Calculated properties

F5KN2O2S (P2_1/m), Cl_{S} center, 1 of 4 replaced; LDA; total magnetization of the cell 1 μ_B; maximum local spin moment 0.563 μ_B
AgMn4Pd5 (P4/mmm); LDA (remark: not the ground state); density of states within about 0.4 eV of the Fermi energy 0.500 states/eV per atom; spin polarization near the Fermi level -29.01 %; maximum local spin moment 3.861 μ_B
NaBa3Nb2O9 (P-3m1); r²SCAN; density of states within about 0.4 eV of the Fermi energy 0.660 states/eV per atom
AtCa2Sb (R-3m), Vac_{At}^0 center, 28-atom supercell; r²SCAN; avg. 1NN radial relaxation around the defect (+ outward, − inward) -0.013 Å; maximum change in position of a host atom 0.018 Å
Al3IrNb2(10-10) slab (P6_3/mmc), 4.5 Å slab; PBEsol; calculated band gap 0.0 eV
MoS8TaW2 (Cm); rVV10 (remark: doubtful: it relaxed to a cell whose proportions differ from the given one's by over 8%); density of states within about 0.4 eV of the Fermi energy 0.270 states/eV per atom
CdO (P63/mmc), (11-20) surface, 9.6 Å film; r²SCAN; VBM depth below vacuum 5.4 eV
CrGaSe3 (P-1); HSE06; calculated largest spacing between adjacent energy levels near the Fermi level 1.410 eV; calculated E_LUMO − E_HOMO 1.410 eV; maximum local spin moment 3.147 μ_B
TiNb2Ru4Al (R-3m); HSE06; density of states within about 0.4 eV of the Fermi energy 0.301 states/eV per atom
S2Se6TaW3 (Pm), I_{Se} center (site 5 of 6), 1 of 12 replaced; TASK; density of states within about 0.4 eV of the Fermi energy 0.284 states/eV per atom
AlNi2Pt6, (001)-cut slab, roughly 8 angstroms thick, using the ordered phase's crystallographic axes; r²SCAN (remark: doubtful); work function φ 5.2 eV
As2Ga5N2P (R3m), Si_{As} center (site 2 of 2), 1 of 8 replaced; PBEsol (remark: doubtful); substitutional energy 0.8 eV
NbRh5Si (P4/mmm), Rh_{Si}^0 center, 28-atom supercell; r²SCAN; avg. 1NN radial relaxation around the defect (+ outward, − inward) 0.067 Å; maximum change in position of a host atom 0.067 Å
Ag2RaS4Sn(010) slab (I222), 10.8 Å slab; PBEsol; VBM depth below vacuum 5.3 eV
perovskite NaO3Os(100) slab, 5.4 Å slab; PBEsol; work function φ 4.7 eV
Br6Cu2Te (R-3); rVV10; V/N 29 A^3/atom